DFT results

With PBEsol, we obtain for a freestanding sheet of W2MoTe2SSe3 (-1.5% equibiaxial in-plane strain) (remark: doubtful) a hole effective mass (harmonic mean over directions) of 0.564 m0.
Calculations on ZrMoO5 (space group Pm) (under biaxial strain of +1% in the (010) plane) with PBE yield a hole effective mass (harmonic mean over directions) of 1.983 m0, an E_strain of 2.061 meV/atom and a ⟨σ∥⟩ (tension positive) of 2.620 GPa.